DFT results

We ran r²SCAN+rVV10 on a pair of scandium atoms replacing aluminum at the 180-degree domain wall on (21-30) in wurtzite AlN (IDB* with kinks 2.5 u.c. apart, migration step = shift of the existing kinks, q = 0, r_1 = (0.333, 0.667, 0), r_2 = (-0.333, 0.333, -0.5) (fractional, nonpolar parent cell), A_wall = 82 Å² per defect) and found that its minimum Sc bond length at the lowest-energy domain-wall site is 2.02 angstrom, its Bader charge of Sc at its most stable site at the domain wall is 1.88 e, its shortest Sc bond length in the preferred domain is 2.03 angstrom and its Bader atomic charge of Sc in the domain where it is most stable is 1.88 e.